Simulation summary

Formula, Symmetry, Case, Theory, Remark, Result
TaTiC2, P4/mmm, +0.8% uniaxial strain along [100], DFT-LDA, -, calculated E_gap 0.00 eV
hexagonal Ga2 N3 Sc1, "P6_3mc, hexagonal", +1.6% uniaxial strain along [11-20], GGA-PBE, -, lattice constant a 3.318 angstrom; c lattice constant 15.95 angstrom; density ρ 4.896 g/cm^3; average nearest-neighbor distance ⟨d_NN⟩ 1.993 angstrom; smallest first-neighbour distance of gallium 1.966 angstrom; longest Ga–neighbour distance in the first coordination sphere 2.023 angstrom
ZnSnO3, C2/m, -, revTPSS, doubtful: it includes the strain energy of another functional's geometry, enthalpy of formation -1.50 eV/atom
tetragonal Pb1 S2 Zn1, "P4/nmm, tetragonal", at 2 GPa, rev-vdW-DF2, -, calculated E_gap 0.00 eV
NaH2AlCO5, Imma, +1% uniaxial strain along [001], GGA-PBEsol, doubtful, hole effective mass (harmonic mean over directions) 5.001 mₑ
Hf4CN3, I4/mmm, at 16 GPa, r²SCAN, -, atomic volume 11.1 Å³ per atom
BaPbTi2O6, P4/mmm, on the lattice of BaPbHf2O6, GGA-PBE, -, calculated lowest direct band-gap energy E_dir 1.698 eV
GeC4Si3, P3m1, at 20 GPa, CHGNet 0.3.0 (machine-learned potential), -, atomic volume 10.2 Å³ per atom
tetragonal Al1 Co1 Ir1 Ti1, "P4mm, tetragonal", -, DFT-LDA, -, electronic density of states near the Fermi level (within about 0.2 eV) 0.910 states/eV per atom; ⟨v_F⟩ 2.295 10⁵ m/s; spin polarisation in the vicinity of the Fermi level 0.01 %; maximum local spin moment 0.107 Bohr magnetons
HfZr3O8, C2/c, -, rSCAN, doubtful: it includes the strain energy of another functional's geometry, enthalpy of formation -3.81 eV/atom
Ca4LaCo5, P21/m, -, GGA-PBE, -, total magnetic moment per atom 0.41 μB/atom
monoclinic Cu6 Mg1 O7, "C2/m, monoclinic", -, GGA-PBEsol, -, density ρ 6.698 g/cm^3; average nearest-neighbor distance ⟨d_NN⟩ 2.075 angstrom; lattice constant a 12.81 angstrom; unit cell dimension b 2.979 angstrom; c lattice constant 7.243 angstrom; conventional-cell β 111.8 degrees